## monoclinic HfO2, aluminum–hydrogen complex (Al_Hf–H_i), charge -2
r2SCAN results
average Bader charge of 2 O atoms 2.8 Å from the defect center (higher-valued of 2 types at that distance): -1.33 e
Bader atomic charge at a single O site (distance to defect centre: 2.9 Å): -1.37 e
Bader atomic charge at a single O site (distance to defect centre: 3.5 Å): -1.42 e
2-atom average QTAIM charge for the lower-valued of 2 kinds of O site 3.7 Å from the defect centre: -1.38 e
Bader charge of one O atom 3.7 Å from the defect center (higher value of the 2 types at that distance): -1.29 e
Bader atomic charge at a single Hf site (distance to defect centre: 3.8 Å): 2.60 e

## α-cristobalite-type SiO2(101) with a surface chlorine concentration of 4.9 × 10¹⁸ atoms m⁻², O atom (bonded to Si and Cl of the surface) of reacted atomic O (turned into ClO (with Cl from the slab, on Si)), coverage 0.61 per nm²
r²SCAN on r²SCAN+rVV10 geometries results
remark: other products may be lower; less sure, as electrons probably drifted into a level that the hole pulls down
Bader atomic charge q(O) in the core-hole final state, hole charge counted: -0.62 e
increase in the adsorbate's Bader electron population with the core hole (an overestimate of the charge transfer): 0.57

## Al2O3(0001) (α phase, clean surface), surface O atom (bonded to 3 Al; 0.1 Å below the surface's top heavy atom; one of 21 alike)
r²SCAN on r²SCAN+rVV10 geometries results
ground-state partial charge on O from Bader analysis: -1.64 e
Bader atomic charge q(O) in the core-hole final state, hole charge counted: -0.92 e

## monoclinic ZrO2 (P21/c), N on O's site next to interstitial H, charge 0, on the O site with 3 Zr at 2.05 to 2.16 Å
r2SCAN results
Bader atomic charge at a single O site (distance to defect centre: 2.9 Å): -1.36 e
Bader atomic charge at a single O site (distance to defect centre: 3.0 Å): -1.36 e
mean Bader charge per atom for 2 Zr atoms lying 3.2 Å from the defect center: 2.66 e
Bader atomic charge at a single O site (distance to defect centre: 3.3 Å): -1.30 e
Bader atomic charge at a single O site (distance to defect centre: 3.4 Å): -1.30 e
Bader atomic charge at a single O site (distance to defect centre: 3.5 Å): -1.36 e